We ran r2SCAN+U+rVV10 on CrI2·2H2O (C2/m) and found that its mean Bader charge (Cr) is 1.35 e, its mean Bader charge (O) is -1.27 e, its mean Bader charge (H) is 0.61 e and its mean Bader charge (I) is -0.64 e.
When NbTeSeI2 (C2/m) is calculated with r2SCAN+rVV10 shifted to the HSE06 gap, the refractive index at 589 nm (at 54° from c) is 2.94, the refractive index at 589 nm (along b) is 3.15 and the refractive index at 589 nm (at 31° from a) is 3.55.
When Hf4GeAs (P4/mcc) is calculated with r2SCAN, the interband ε2 (0.5 eV) is 42, the interband ε2 (0.75 eV) is 28, the interband ε2 (1 eV) is 22, the interband ε2 (1.25 eV) is 22, the interband ε2 (1.5 eV) is 20 and the interband ε2 (2 eV) is 19.
When PtCuAl (Fdd2) is calculated with r2SCAN, the interband ε2 (3 eV) is 11 and the interband ε2 (5 eV) is 8.1.